Simulation summary

We ran DFT-r2SCAN on β-InSe (P63/mmc) (remark: doubtful: it includes the strain energy of another functional's geometry) and found that its energy difference ΔE with respect to the P6̄m2 phase is -1.28 meV per atom.
When L10 NiFe (P4/mmm) (started as P4/mmm) is calculated with DFT-PBE (remark: doubtful: it includes the strain energy of another functional's geometry), the energy difference ΔE with respect to the P6̄m2 phase is -76.09 meV per atom.
We ran DFT (LDA) on CoTi (Pm3̄m) (remark: not the ground state; doubtful: it includes the strain energy of another functional's geometry) and found that its energy difference ΔE with respect to the P6̄m2 phase is -363.4 meV per atom.
When B2 CuTi (Pm3̄m) is calculated with PET-OMat-S (machine-learned potential), the energy difference ΔE with respect to the P6̄m2 phase is -147.2 meV per atom.
When h-boron nitride (P6₃/mmc) (input structure in space group P63/mmc) is calculated with DFT (LDA) (remark: doubtful: it includes the strain energy of another functional's geometry), the energy difference ΔE with respect to the P6̄m2 phase is 2.17 meV per atom.
When ordered In₀.₅Ga₀.₅Se (P4/ncc) is calculated with r2SCAN+rVV10 (remark: doubtful: it includes the strain energy of another functional's geometry), the energy difference ΔE with respect to the P6̄m2 phase is 22.56 meV per atom.
We ran DFT-r2SCAN on 6H-silicon carbide (P6₃mc) (initially P63mc, polymorph 2) (remark: doubtful: it includes the strain energy of another functional's geometry) and found that its energy difference ΔE with respect to the P6̄m2 phase is -2095 meV per atom.
We ran DFT (LDA) on β-GaS (P63/mmc) (started as P63/mmc) (remark: doubtful: it includes the strain energy of another functional's geometry) and found that its energy difference ΔE with respect to the P6̄m2 phase is 0.08 meV per atom.
When ordered In₀.₅Al₀.₅N (P3m1) is calculated with DFT-PBE, the energy difference ΔE with respect to the P6̄m2 phase is -267.5 meV per atom.
When TiV (Cmmm) is calculated with WC (remark: doubtful: it includes the strain energy of another functional's geometry), the energy difference ΔE with respect to the P6̄m2 phase is -93.49 meV per atom.
When LuY (Pm3̄m) is calculated with SevenNet-l3i5 (machine-learned potential), the energy difference ΔE with respect to the P6̄m2 phase is 65.09 meV per atom.
When ordered Zr₀.₅Ti₀.₅N (P4/mmm) is calculated with PET-OMAD-S (machine-learned potential), the energy difference ΔE with respect to the P6̄m2 phase is -46.01 meV per atom.
We ran DFT-PBEsol on beryllium silicon nitride (P3m1) (remark: doubtful: it includes the strain energy of another functional's geometry) and found that its energy difference ΔE with respect to the P6̄m2 phase is -946.8 meV per atom.
When wurtzite AlN (P63mc) is calculated with DFT (LDA) (remark: doubtful: it includes the strain energy of another functional's geometry), the energy difference ΔE with respect to the P6̄m2 phase is -509.7 meV per atom.
When ordered Sr₀.₅Ca₀.₅O (P4/mmm) is calculated with r2SCAN+D3(BJ) (remark: doubtful: it includes the strain energy of another functional's geometry), the energy difference ΔE with respect to the P6̄m2 phase is -86.93 meV per atom.
When B2 titanium aluminide is calculated with EAM (force field), the energy difference ΔE with respect to the P6̄m2 phase is 10.42 meV per atom.
We ran PET-OMAD-S (machine-learned potential) on YNb (Pm-3m) and found that its energy difference ΔE with respect to the P6̄m2 phase is 73.60 meV per atom.
We ran DFT-r2SCAN on InGaN2 (I-42d) and found that its energy difference ΔE with respect to the P6̄m2 phase is -296.6 meV per atom.
We ran DFT-r2SCAN on CoFe (Pm-3m) and found that its energy difference ΔE with respect to the P6̄m2 phase is -827.1 meV per atom, its Poisson's ratio from the Hill-averaged bulk and shear moduli is 0.252, its longitudinal wave speed c_L in a polycrystal is 6.545 km s⁻¹, its isotropic aggregate V_S is 3.767 km s⁻¹ and its θ_D from elastic constants is 551.8 K.
When ordered Mg₀.₅Zn₀.₅O (P3m1) is calculated with rigid-ion Morse (force field), the energy difference ΔE with respect to the P6̄m2 phase is 26.29 meV per atom.
When GaScN2 (P-4m2) is calculated with DFT-PBEsol, the energy difference ΔE with respect to the P6̄m2 phase is -4.08 meV per atom.